Computed values

In₂ScLa₈ (Immm) was studied in r²SCAN, where its size of the In NMR quadrupolar coupling CQ equals 87.6 MHz and its In NQR frequency ν_NQR (highest line) equals 14.6 MHz.
Within r²SCAN, InNi₂Sc₄Ge₄ (C2/m) is found to have a size of the In NMR quadrupolar coupling CQ of 82.1 MHz and an In NQR frequency ν_NQR (highest line) of 12.6 MHz.
Within r²SCAN, CaLiGe₂ (Pnma) is found to have a size of the Ca NMR quadrupolar coupling CQ of 1.75 MHz and a Ca NQR frequency ν_NQR (highest line) of 0.336 MHz.
AlGa₂MgBa (I4̄m2) was studied in r²SCAN, where its size of the Mg NMR quadrupolar coupling CQ equals 5.27 MHz, its Mg NQR frequency ν_NQR (highest line) equals 1.58 MHz, its main component Vzz of the EFG tensor at Ga equals -2.30 ×10²¹ V/m², its EFG asymmetry parameter η at the Ga site equals 0.05, its size of the Ga NMR quadrupolar coupling CQ equals 9.51 MHz and its Ga NQR frequency ν_NQR (highest line) equals 4.76 MHz.